BaReH9 (Cmcm) by r2SCAN with spin–orbit coupling => spin-orbit-induced spin splitting in the valence band 0.00 meV, coefficient α of the SOC-induced valence-band spin splitting 0.00 eV Å, conduction-band spin splitting 0.00 meV, SOC-induced spin-splitting parameter α (conduction band) 0.00 eV Å
In2HfSe3 (indium hafnium selenide) (P21/m) by r2SCAN with spin–orbit coupling => spin-orbit-induced spin splitting in the valence band 0.00 meV, coefficient α of the SOC-induced valence-band spin splitting 0.00 eV Å, conduction-band spin splitting 0.00 meV, SOC-induced spin-splitting parameter α (conduction band) 0.00 eV Å
C10H10Cl2N2O4 (P21/c) by r2SCAN with spin–orbit coupling => spin-orbit-induced spin splitting in the valence band 0.00 meV, coefficient α of the SOC-induced valence-band spin splitting 0.00 eV Å, conduction-band spin splitting 0.00 meV, SOC-induced spin-splitting parameter α (conduction band) 0.00 eV Å
TeOF2 (Pca21) by r2SCAN with spin–orbit coupling => spin-orbit-induced spin splitting in the valence band 38 meV, coefficient α of the SOC-induced valence-band spin splitting 0.13 eV Å, conduction-band spin splitting 17 meV, SOC-induced spin-splitting parameter α (conduction band) 0.35 eV Å
C2H12MoN6O4 (P21/m) by r2SCAN with spin–orbit coupling => spin-orbit-induced spin splitting in the valence band 0.00 meV, coefficient α of the SOC-induced valence-band spin splitting 0.00 eV Å, conduction-band spin splitting 0.00 meV, SOC-induced spin-splitting parameter α (conduction band) 0.00 eV Å
C6H4Cl3CsN2O3 (P21/m) by r2SCAN with spin–orbit coupling => spin-orbit-induced spin splitting in the valence band 0.00 meV, coefficient α of the SOC-induced valence-band spin splitting 0.00 eV Å, conduction-band spin splitting 0.00 meV, SOC-induced spin-splitting parameter α (conduction band) 0.00 eV Å
Cs2AgBiF6 (cesium silver bismuth fluoride) (Fm-3m) by r2SCAN with spin–orbit coupling => spin-orbit-induced spin splitting in the valence band 0.00 meV, coefficient α of the SOC-induced valence-band spin splitting 0.00 eV Å, conduction-band spin splitting 0.00 meV, SOC-induced spin-splitting parameter α (conduction band) 0.00 eV Å
K5I4Cl (Immm) by r2SCAN with spin–orbit coupling => spin-orbit-induced spin splitting in the valence band 0.00 meV, coefficient α of the SOC-induced valence-band spin splitting 0.00 eV Å, conduction-band spin splitting 0.00 meV, SOC-induced spin-splitting parameter α (conduction band) 0.00 eV Å
NbTcS4 (niobium technetium sulfide) (Pm) by r2SCAN with spin–orbit coupling => spin-orbit-induced spin splitting in the valence band 0.00 meV, conduction-band spin splitting 26 meV, SOC-induced spin-splitting parameter α (conduction band) 0.09 eV Å
C21H13NOS2 (P-1) by r2SCAN with spin–orbit coupling => spin-orbit-induced spin splitting in the valence band 0.00 meV, coefficient α of the SOC-induced valence-band spin splitting 0.00 eV Å, conduction-band spin splitting 0.00 meV, SOC-induced spin-splitting parameter α (conduction band) 0.00 eV Å
Ca2Ge3O8 (C2/m) by r2SCAN with spin–orbit coupling => spin-orbit-induced spin splitting in the valence band 0.00 meV, coefficient α of the SOC-induced valence-band spin splitting 0.00 eV Å, conduction-band spin splitting 0.00 meV, SOC-induced spin-splitting parameter α (conduction band) 0.00 eV Å
SrMgSbF (P4/nmm) by r2SCAN with spin–orbit coupling => spin-orbit-induced spin splitting in the valence band 0.00 meV, coefficient α of the SOC-induced valence-band spin splitting 0.00 eV Å, conduction-band spin splitting 0.00 meV, SOC-induced spin-splitting parameter α (conduction band) 0.00 eV Å
Ra2HOAt (C2/m) by r2SCAN with spin–orbit coupling => spin-orbit-induced spin splitting in the valence band 0.00 meV, coefficient α of the SOC-induced valence-band spin splitting 0.00 eV Å, conduction-band spin splitting 0.00 meV, SOC-induced spin-splitting parameter α (conduction band) 0.00 eV Å
Tl5At2F3 (C2/m) by r2SCAN with spin–orbit coupling => spin-orbit-induced spin splitting in the valence band 0.00 meV, coefficient α of the SOC-induced valence-band spin splitting 0.00 eV Å, conduction-band spin splitting 0.00 meV, SOC-induced spin-splitting parameter α (conduction band) 0.00 eV Å
Sn2GeBr6 (P-3m1) by r2SCAN with spin–orbit coupling => spin-orbit-induced spin splitting in the valence band 0.00 meV, coefficient α of the SOC-induced valence-band spin splitting 0.00 eV Å, conduction-band spin splitting 0.00 meV, SOC-induced spin-splitting parameter α (conduction band) 0.00 eV Å
NaBaSbSe3 (P21/c) by r2SCAN with spin–orbit coupling => spin-orbit-induced spin splitting in the valence band 0.00 meV, coefficient α of the SOC-induced valence-band spin splitting 0.00 eV Å, conduction-band spin splitting 0.00 meV, SOC-induced spin-splitting parameter α (conduction band) 0.00 eV Å